Computed values

Within optB88-vdW, ReMo3S4Se2Te2 [P3m1] is found to have a near-Fermi-level density of states (DOS, window half-width ≈ 0.4 eV) of 0.308 states/eV per atom.
Ti3Al3Si2C4 [P-3m1] was studied in HSE06, where its near-Fermi-level density of states (DOS, window half-width ≈ 0.4 eV) equals 0.186 states/eV per atom, its Hill shear modulus equals 59.35 GPa, its VRH-averaged elastic modulus E equals 159.6 GPa, its elastic stiffness c11 equals 360.7 GPa, its elastic stiffness c12 equals 97.67 GPa and its elastic stiffness c13 equals 69.63 GPa.
Within rVV10, Sn3STe4Se [P1] is found to have a near-Fermi-level density of states (DOS, window half-width ≈ 0.4 eV) of 0.559 states/eV per atom, a highest Γ-point phonon frequency of the simulation cell of 214.2 cm⁻¹ and an energy relative to the composition-weighted average of Sn3SSe5 and Sn3STe5 in their R3 forms of 3.926 meV/atom.
Within PBEsol, CuAu3Sb8 [C2/m] is found to have a near-Fermi-level density of states (DOS, window half-width ≈ 0.4 eV) of 0.417 states/eV per atom, a Hill shear modulus of 20.76 GPa, a VRH-averaged elastic modulus E of 57.40 GPa, a highest Γ-point phonon frequency of the simulation cell of 185.7 cm⁻¹, an energy relative to the composition-weighted average of CuSb2 and AuSb2 in their Pnnm forms of -2.279 meV/atom and a Poisson's ratio from the Hill-averaged bulk and shear moduli of 0.383.
Within PBEsol, B7N6P [R3m] is found to have a near-Fermi-level density of states (DOS, window half-width ≈ 0.4 eV) of 0.061 states/eV per atom.
AgAuNi10 [C2/m] was studied in HSE06 (remark: doubtful: the cell isn't fully relaxed), where its near-Fermi-level density of states (DOS, window half-width ≈ 0.4 eV) equals 0.294 states/eV per atom, its spin polarization near the Fermi level equals -25.27 %, its highest spin magnetic moment among all atomic sites equals 1.061 μB and its energy relative to the composition-weighted average of AuNi5 and AgNi5 in their Cmmm forms equals 8.739 meV/atom.
Within PBEsol, Sc6Lu2InS3 [C2/m] is found to have a near-Fermi-level density of states (DOS, window half-width ≈ 0.4 eV) of 0.977 states/eV per atom, a Hill shear modulus of 33.42 GPa, a VRH-averaged elastic modulus E of 86.22 GPa, a Poisson's ratio from the Hill-averaged bulk and shear moduli of 0.290, a longitudinal wave speed c_L in a polycrystal of 4.564 km s⁻¹ and a transverse sound velocity v_t of the polycrystalline aggregate of 2.483 km s⁻¹.
V4CrMo5 [Amm2] was studied in LDA, where its near-Fermi-level density of states (DOS, window half-width ≈ 0.4 eV) equals 0.686 states/eV per atom.
W2V2Ge3Si5 [P4mm] was studied in vdW-DF3-opt1, where its near-Fermi-level density of states (DOS, window half-width ≈ 0.4 eV) equals 0.333 states/eV per atom.
NiPd3Ag [C2/c] was studied in r2SCAN+rVV10, where its near-Fermi-level density of states (DOS, window half-width ≈ 0.4 eV) equals 0.804 states/eV per atom, its spin polarization near the Fermi level equals -40.97 % and its highest spin magnetic moment among all atomic sites equals 1.156 μB.
MnP-type zirconium monotelluride was studied in PBEsol, where its near-Fermi-level density of states (DOS, window half-width ≈ 0.4 eV) equals 0.482 states/eV per atom.
Pt4Ag [C2/m] was studied in OFR2, where its near-Fermi-level density of states (DOS, window half-width ≈ 0.4 eV) equals 1.186 states/eV per atom.
Co3NiCu8 [P-3m1] was studied in HSE06, where its near-Fermi-level density of states (DOS, window half-width ≈ 0.4 eV) equals 0.269 states/eV per atom, its spin polarization near the Fermi level equals -15.78 % and its highest spin magnetic moment among all atomic sites equals 2.204 μB.
Within LDA, BaPd4O8 [R-3m] (cell parameters taken from BaNi4O8) (remark: doubtful: a missing or small moment may come from starting with too little spin, or none) is found to have a near-Fermi-level density of states (DOS, window half-width ≈ 0.4 eV) of 0.592 states/eV per atom.
Within HSE06, SrCaRh2Sn2 [Imma] is found to have a near-Fermi-level density of states (DOS, window half-width ≈ 0.4 eV) of 0.490 states/eV per atom and an energy relative to the composition-weighted average of SrRhSn and CaRhSn in their P4/nmm forms of 5.395 meV/atom.
Within PBEsol, Ga4Al2Sb5As [C222] is found to have a near-Fermi-level density of states (DOS, window half-width ≈ 0.4 eV) of 0.389 states/eV per atom and a highest Γ-point phonon frequency of the simulation cell of 266.2 cm⁻¹.
Within PBEsol, Y2Ti3MnAl4C2 [Fmmm] (remark: not the ground state) is found to have a near-Fermi-level density of states (DOS, window half-width ≈ 0.4 eV) of 0.635 states/eV per atom, a spin polarization near the Fermi level of 13.01 %, a Hill shear modulus of 66.88 GPa, a VRH-averaged elastic modulus E of 167.5 GPa, a highest spin magnetic moment among all atomic sites of 1.470 μB and a Poisson's ratio from the Hill-averaged bulk and shear moduli of 0.252.
Within rev-vdW-DF2, Ca8Zn3Ag [P422] is found to have a near-Fermi-level density of states (DOS, window half-width ≈ 0.4 eV) of 0.892 states/eV per atom.
Within LDA, Hf4GaGe [I422] is found to have a near-Fermi-level density of states (DOS, window half-width ≈ 0.4 eV) of 0.787 states/eV per atom.
Within PBEsol+SOC, Y2FeNi [P4/mmm] is found to have a near-Fermi-level density of states (DOS, window half-width ≈ 0.4 eV) of 1.149 states/eV per atom, a highest spin magnetic moment among all atomic sites of 2.179 μB and a maximum on-site orbital magnetic moment (absolute value) of 0.090 μB.
Within PBEsol, In2SiSTe2 [Fmm2] is found to have a near-Fermi-level density of states (DOS, window half-width ≈ 0.4 eV) of 0.438 states/eV per atom and a highest Γ-point phonon frequency of the simulation cell of 359.9 cm⁻¹.
TaNbW2Mo8 [P-1] ((100) biaxial strain, ε = +1.2%) was studied in r2SCAN+SOC, where its near-Fermi-level density of states (DOS, window half-width ≈ 0.4 eV) equals 0.471 states/eV per atom.
Within r2SCAN, SrNiRuGe2 [F222] is found to have a near-Fermi-level density of states (DOS, window half-width ≈ 0.4 eV) of 0.391 states/eV per atom.
Sc9Hf2Zr [Immm] was studied in rev-vdW-DF2, where its near-Fermi-level density of states (DOS, window half-width ≈ 0.4 eV) equals 1.577 states/eV per atom.